Computed values

Formula; System; Method; Remark; ¹⁷O QCC (C_Q) [MHz]
amorphous InGaZnO4 with a low mass density of 5.53 g cm⁻³; "O atom (bonded to 2 In, 1 Ga and 1 Zn; to 1 In, 1 Ga and 1 Zn without the defect; 3.36 Å from the defect) at an O vacancy (charge 0; the missing O was bonded to 2 In and 1 Ga; nearest metals In at 1.5 Å, In at 2.0 Å, Ga at 2.9 Å, Ga at 3.2 Å and In at 3.2 Å)"; LAK on r2SCAN geometries; "such values missed their lab check; a learned potential made the glass"; 4.15